According to r²SCAN, Sr6Ca6SnSi5 (strontium calcium tin silicide) (P-6, No. 174) ((0001)-plane biaxial strain: -1.5%) has a strain-induced change in total energy of 3.796 meV per atom and a mean in-plane stress (negative in compression) of -1.265 GPa.
According to PET-OMat-S (machine-learned potential), YPd4Cu2Si (yttrium palladium copper silicide) (R-3m, No. 166) ((0001)-plane biaxial strain: -1.5%) has a strain-induced change in total energy of 4.028 meV per atom and a mean in-plane stress (negative in compression) of -2.635 GPa.
According to GGA-PBEsol, HgAsSb (P3m1, No. 156) ((0001)-plane biaxial strain: +2%) (remark: doubtful) has a strain-induced change in total energy of 4.106 meV per atom.
According to GGA-PBEsol, TeSe3O (P1, No. 1) (+4.5% [010] uniaxial strain) has a strain-induced change in total energy of 4.369 meV per atom and a uniaxial stress (tension positive) of 1.266 GPa.
At the MACE-MPA-0 (machine-learned potential) level, LuZnPO (R-3m, No. 166) (-1.2% [0001] uniaxial strain) shows a strain-induced change in total energy of 1.217 meV per atom and a uniaxial stress (tension positive) of -2.037 GPa.
According to MACE-MPA-0 (machine-learned potential), Mg2V3O8 (magnesium vanadium oxide) (C2/m, No. 12) (+3% biaxial strain in (001), no Poisson relaxation) has a strain-induced change in total energy of 16.05 meV per atom and a mean in-plane stress (negative in compression) of 7.208 GPa.
According to rev-vdW-DF2, GeBiSbTe4 (Cm) (-2.4% biaxial strain in the (100) plane) has a strain-induced change in total energy of 9.036 meV per atom and a mean in-plane stress (negative in compression) of -1.831 GPa.
At the r²SCAN level, the La-Os-Al compound LaOsAl4 (Pmma, No. 51) ((010)-plane biaxial strain: +1.2%) (remark: doubtful) shows a strain-induced change in total energy of 2.679 meV per atom.
According to GGA-PBEsol, HfPtGe (hafnium platinum germanide) (Pnma, No. 62) (+1.5% biaxial strain in (010), no Poisson relaxation) has a strain-induced change in total energy of 9.835 meV per atom and a mean in-plane stress (negative in compression) of 6.113 GPa.
At the r²SCAN level, KYIn2Cl6 (potassium yttrium indium chloride) (R3, No. 146) (+3% shear, axes [1-100] and [0001]) shows a strain-induced change in total energy of 0.536 meV per atom and a shear stress of 0.177 GPa.
According to LDA, ordered PbSe0.5S0.5 (P4/mmm, No. 123) ((001)-plane biaxial strain: -1.5%) has a strain-induced change in total energy of 6.516 meV per atom and a mean in-plane stress (negative in compression) of -2.739 GPa.
According to r²SCAN, the Y-Hf compound Y4Hf3 (I4/mmm, No. 139) ((001)-plane biaxial strain: +2%) has a strain-induced change in total energy of 4.254 meV per atom and a mean in-plane stress (negative in compression) of 1.009 GPa.